Calculated properties

According to r2SCAN+U, rhombohedral ZnNiO$_2$ in R$\bar{3}$m has a total magnetic moment per atom of 0.00 μB per atom.